Computed values

r²SCAN run on amorphous mixed oxide of indium, gallium and zinc in the atomic proportions 1:3:6, O atom (bonded to 1 Ga and 2 Zn; 3.46 Å from the defect) at an O vacancy holding two H (charge 0; as two H on metals; the missing O was bonded to 4 Zn; nearest metals Zn at 1.8 Å, Zn at 2.1 Å, Zn at 2.4 Å, Zn at 2.8 Å and Ga at 3.4 Å) (remark: not checked against measurements; a learned potential made the glass; with the core hole its sign may differ) finished: initial-state O 1s core-level binding energy shift relative to the O average in the defect-free film = 0.20 eV, initial-state chemical shift of the O 1s XPS binding energy from the same atom's defect-free value = 0.05 eV
r²SCAN run on amorphous GaZnO_x (Ga/Zn = 2/1), O atom (bonded to 1 Ga and 2 Zn; to 2 Ga and 2 Zn without the defect; 3.68 Å from the defect) at interstitial H (charge +1; as a hydroxyl; nearest metals Zn at 2.3 Å, Ga at 2.4 Å, Ga at 2.9 Å, Zn at 3.0 Å and Ga at 3.1 Å) (remark: not checked against measurements; a learned potential made the glass; includes a lasting rearrangement of the glass; without the cell's charged background, about 0.2 eV higher per unit of positive charge; with the core hole its sign may differ) finished: initial-state O 1s core-level binding energy shift relative to the O average in the defect-free film = -0.12 eV, initial-state chemical shift of the O 1s XPS binding energy from the same atom's defect-free value = -0.03 eV
r²SCAN run on In2O3 in the amorphous phase, O atom (bonded to 4 In; 2.98 Å from the defect) at an O vacancy (charge 0; the missing O was bonded to 4 In; nearest metals In at 1.9 Å, In at 2.1 Å, In at 2.3 Å, In at 2.8 Å and In at 3.9 Å) (remark: not checked against measurements; a learned potential made the glass; the structure isn't a minimum in HSE06; it may ionize in a larger cell; with the core hole its sign may differ) finished: initial-state O 1s core-level binding energy shift relative to the O average in the defect-free film = 0.64 eV, initial-state chemical shift of the O 1s XPS binding energy from the same atom's defect-free value = 0.18 eV
r²SCAN run on amorphous mixed oxide of indium, gallium and zinc in the atomic proportions 1:2:1, O atom (bonded to 3 Ga; 3.64 Å from the defect) at an O vacancy (charge +2; the missing O was bonded to 1 In and 2 Zn; nearest metals Zn at 2.0 Å, In at 2.0 Å, Zn at 2.1 Å, Ga at 3.5 Å and In at 3.7 Å) (remark: not checked against measurements; a learned potential made the glass; includes a lasting rearrangement of the glass; without the cell's charged background, about 0.2 eV higher per unit of positive charge; with the core hole its sign may differ) finished: initial-state O 1s core-level binding energy shift relative to the O average in the defect-free film = 0.28 eV, initial-state chemical shift of the O 1s XPS binding energy from the same atom's defect-free value = 0.19 eV
r²SCAN run on amorphous InZnO_x (In/Zn = 5/1), O atom (neighbours Zn at 1.88 Å (which has 4 O), In at 2.03 Å (5 O), In at 2.08 Å (5 O); 2.62 Å from the defect) at an O vacancy holding one H (charge +1; as H on metal; the missing O was bonded to 3 In; nearest metals In at 2.0 Å, In at 2.3 Å, In at 2.3 Å, Zn at 3.0 Å and In at 3.4 Å) (remark: not checked against measurements; a learned potential made the glass; without the cell's charged background, about 0.2 eV higher per unit of positive charge; with the core hole its sign may differ) finished: initial-state O 1s core-level binding energy shift relative to the O average in the defect-free film = -0.09 eV, initial-state chemical shift of the O 1s XPS binding energy from the same atom's defect-free value = 0.59 eV
r²SCAN run on amorphous mixed oxide of indium, gallium and zinc in the atomic proportions 3:1:1, O atom (bonded to 3 In and 1 Zn; 3.02 Å from the defect) at an O vacancy (charge 0; the missing O was bonded to 3 In and 1 Zn; nearest metals In at 2.0 Å, In at 2.1 Å, Zn at 2.5 Å, In at 2.7 Å and Zn at 2.9 Å) (remark: not checked against measurements; a learned potential made the glass; it may ionize in a larger cell; with the core hole its sign may differ) finished: initial-state O 1s core-level binding energy shift relative to the O average in the defect-free film = -0.06 eV, initial-state chemical shift of the O 1s XPS binding energy from the same atom's defect-free value = 0.08 eV
r²SCAN run on amorphous InZnO_x (In/Zn = 1/5), O atom (bonded to 4 Zn; 2.94 Å from the defect) at an O vacancy (charge +2; the missing O was bonded to 4 Zn; nearest metals Zn at 1.9 Å, Zn at 2.2 Å, Zn at 2.5 Å, Zn at 2.5 Å and Zn at 3.3 Å) (remark: not checked against measurements; a learned potential made the glass; without the cell's charged background, about 0.2 eV higher per unit of positive charge; with the core hole its sign may differ) finished: initial-state O 1s core-level binding energy shift relative to the O average in the defect-free film = 0.77 eV, initial-state chemical shift of the O 1s XPS binding energy from the same atom's defect-free value = 0.22 eV
r²SCAN run on amorphous InGaO_x (In/Ga = 2/1), O atom (bonded to 3 In; 3.10 Å from the defect) at an O vacancy holding one H (charge -1; as H on metal; the missing O was bonded to 2 In and 1 Ga; nearest metals Ga at 1.9 Å, In at 2.2 Å, In at 2.3 Å, In at 3.0 Å and In at 3.6 Å) (remark: not checked against measurements; a learned potential made the glass; it may ionize in a larger cell; metals trap two of the electrons, and in HSE06 such forms are almost never as stable as charge +1; includes a lasting rearrangement of the glass; without the cell's charged background, about 0.2 eV higher per unit of positive charge; with the core hole its sign may differ) finished: initial-state O 1s core-level binding energy shift relative to the O average in the defect-free film = -0.16 eV, initial-state chemical shift of the O 1s XPS binding energy from the same atom's defect-free value = 0.12 eV